First-principles data

[SevenNet-0 (machine-learned potential)] Cd6SSe5 in No. 157: formation energy per atom = -0.6 eV/atom